Calculated properties

[r²SCAN] Zr2VPd9 (P4/mmm): density of electronic states at ε_F = 0.25 per eV per atom